First-principles data

BeAs2(100) surface (P21/c), t_film = 8.4 Å
functional: r²SCAN
ionization potential: 5.15 eV

FeW3 (Fm-3m)
functional: EAM (force field)
bulk modulus: 253 GPa